First-principles data

(100) ScF3 at the fivefold site, reaction Sc(OCH3)* + 2 F* → Sc vacancy + ScF2(OCH3)(g) at a top Sc atom (originally bonded to 5 F), 1.62 nm² cell by r²SCAN+rVV10 (remark: not checked against measurements; the vacancy's form may be peculiar to r2SCAN+rVV10) => etch product desorption energy 5.59 eV
Si (elemental silicon) [Fd-3m], Ge_Si at the (111) extrinsic stacking fault, charge 0, relative to its site in the bulk by PBEsol on rescaled r²SCAN geometries (VASP) (remark: not checked against measurements) => E_site at d = 1.2 Å from the fault center (cubic layer) 0.008 eV, segregation energy in a hexagonally stacked layer 2.0 Å from the fault centre -0.013 eV, segregation energy in a hexagonally stacked layer 4.3 Å from the fault centre -0.013 eV
O dangling bond (backed by one Si) with added CH3 near the interface of SiO2 on Si(001), 4.0 Å into the amorphous SiO2 from interface 1 by HISS (remark: one site in one model; shallow levels aren't counted; a lower structure may be missing) => stable defect charge state q from VBM to CBM of Si 0.00 e
amorphous InGaZnO4, Ga atom (bonded to 4 O; 2.85 Å from the defect) at an O vacancy holding one H (charge +1; as H on metal; the missing O was bonded to 2 Ga and 1 Zn; nearest metals Ga at 1.8 Å, Zn at 2.0 Å, Ga at 2.8 Å, Zn at 3.2 Å and In at 3.3 Å) by r²SCAN (remark: such values missed their lab check; a learned potential made the glass) => C_Q (e²qQ/h) of ⁷¹Ga -23.8 MHz, EFG asymmetry parameter η 0.58
dissociation of adsorbed CCHCHCHC into adsorbed CCHCHCC and H on the Al/Ir-terminated IrAl(110) surface by harmonic transition-state theory on optB88-vdW//rev-vdW-DF2 (remark: the same calculation in rev-vdW-DF2 missed its lab check on barriers) => lg(k_fwd/s⁻¹) at 200 °C -6.6, lg(k_fwd/s⁻¹) at 300 °C -3.2, lg(k_fwd/s⁻¹) at 400 °C -0.7, 300 °C reverse rate constant per site at unit coverages, log10(k/s⁻¹) 1.0
dissociation of adsorbed SiHF into adsorbed SiH and F on Rh(111) by optB88-vdW//rev-vdW-DF2 (remark: not checked against measurements) => reaction energy relative to isolated adsorbed species, without coadsorbate interactions 1.04 eV
chd adsorbed on Ru(0001) precovered with 1.9 (EtCp) per nm², 1.59 nm² cell, chd: 1,3-cyclohexadiene by r²SCAN+rVV10//rev-vdW-DF2 (remark: the same calculation in rev-vdW-DF2 missed its lab check on clean surfaces) => adsorption energy E_ads (negative = bound) -2.45 eV
first intermediate in the cleavage of the Si–N bond of the SiCN cluster model Si(NH2)3-NHSi(CH3)3 by OH⁻ in water, 3 further explicit waters, etchant at 1 mol/L, associative path; at this point: adduct by B3LYP-D4/C-PCM => interatomic distance r(Si-N) for the bond to the departing group 1.776 angstrom, interatomic distance between Si and O in the new bond 1.807 angstrom, angle between the newly bound group and the leaving group at the reaction center 92 deg
Al2O3 (amorphous, 7.2 surface OH per nm²), Cl atom (bonded to Hf; accepting an H bond from O; Cl-Hf 2.47 Å; one of 2 alike) of intact adsorbed HfCl4, coverage 0.90 per nm² by r²SCAN ΔSCF on r²SCAN+rVV10 geometries (remark: not checked against measurements; one small patch, and a learned potential made the glass; the surface is metastable, as it has a lower form; a bond of the surface opens) => Cl 2p3/2 binding energy minus that of Cl bonded to Hf in gaseous HfCl4 -3.24 eV, initial-state Cl 2p3/2 chemical shift referenced to Hf-bonded Cl in the free HfCl4 molecule -2.30 eV, screening contribution to the Cl 2p3/2 binding energy shift with respect to Cl bound to Hf in gaseous HfCl4 -0.94 eV
tetragonal (P42/nmc) HfO2 with Y on 6.25% of the cation sites and compensating vacancies on 1.56% of the O sites, clamped to the polar phase's (001) plane at -3% biaxial strain, in its own lowest orientation, one quasi-random Hf30Y2O63 cell by r²SCAN+rVV10 (remark: not checked against measurements) => average high-frequency dielectric constant ε_∞ 4.72
monoclinic (P21/c) Hf0.25Zr0.75O2 with Ce on 6.25% of the cation sites, stress-free, one quasi-random Zr23Hf7Ce2O64 cell by r²SCAN+rVV10 (remark: not checked against measurements) => average high-frequency dielectric constant ε_∞ 4.94
F_O in amorphous In-Ga oxide (In:Ga = 1:2), at an O site originally bonded to Ga at 1.79 Å, Ga at 1.83 Å by r²SCAN (remark: a learned potential made the glass; not checked against measurements; one site in one model) => energy of the oxygen vacancy filling reaction with half a molecule of F2 (defect charge 0 unfilled and +1 filled, Fermi level at the conduction band minimum, negative if favoured) -3.70 eV, energy of the oxygen vacancy filling reaction with half a molecule of F2 (defect charge +2 unfilled and +1 filled, Fermi level at the conduction band minimum, negative if favoured) -5.68 eV